DFT results

We ran PET-OMat-S+D3(BJ) (machine-learned potential) on a neutral V_{H} center in beta-alane (64-atom simulation cell, Al-rich chemical potentials) and found that its formation energy E_f is 0.99 eV.
When a neutral V_{Ti} center in AlNbTiC in P6̄m2, no. 187 (32-atom host supercell, chemical potentials taken from the elemental phases) is calculated with r2SCAN, the formation energy E_f is 5.02 eV.
We ran LAK on a neutral S vacancy (next to 1 Si and 2 Sn) in SnSiS2Se2 in Pm (24-atom cell, from the pure elements) (remark: doubtful: it includes the strain energy of another functional's geometry) and found that its formation energy E_f is 1.59 eV.
When a neutral V_{N} center (site 2 of 6) in Al₃Ga₂ScN₆ in Cm, no. 8 (36-atom host supercell, chemical potentials taken from the elemental phases) is calculated with PBEsol, the formation energy E_f is 4.42 eV.
We ran LDA on a neutral Sn vacancy in SnGe6Si in P3m1 (32-atom cell, from the pure elements) (remark: doubtful: it includes the strain energy of another functional's geometry) and found that its formation energy E_f is 1.97 eV.
We ran PBE on a neutral Ga_{In} center in AlGa₂InP₄ in P4̄m2, no. 115 (32-atom host supercell, chemical potentials taken from the elemental phases) (remark: doubtful: it includes the strain energy of another functional's geometry) and found that its formation energy E_f is -0.57 eV.
When a neutral Ge interstitial in diamond-cubic Ge in Fd-3m (32-atom cell, from the pure elements) is calculated with PBEsol, the formation energy E_f is 3.26 eV.
We ran r2SCAN on a neutral V_{Ag} center (site 4 of 5) in Sn₄CuAg₁₁ in Fmm2, no. 42 (32-atom host supercell, chemical potentials taken from the elemental phases) and found that its formation energy E_f is 0.33 eV.
We ran LDA on a neutral V_{Mn} center in Mn₂OS in R3̄m, no. 166 (28-atom host supercell, chemical potentials taken from the elemental phases) (remark: not the ground state; doubtful: it includes the strain energy of another functional's geometry) and found that its formation energy E_f is -0.71 eV.
We ran LDA on a neutral V_{Zn} center (site 2 of 2) in Zn₂MgO₃ in C2/m, no. 12 (24-atom host supercell, chemical potentials taken from the elemental phases) (remark: doubtful: it includes the strain energy of another functional's geometry) and found that its formation energy E_f is 4.57 eV.
When a neutral O interstitial in Na6HgSb in P-6m2 (24-atom cell, from the pure elements) is calculated with SCAN (remark: doubtful: it includes the strain energy of another functional's geometry), the formation energy E_f is -4.16 eV.
We ran r2SCAN on a neutral Hᵢ center in MoNbZr₂N₄ in Pmm2, no. 25 (32-atom host supercell, chemical potentials taken from the elemental phases) and found that its formation energy E_f is 0.55 eV.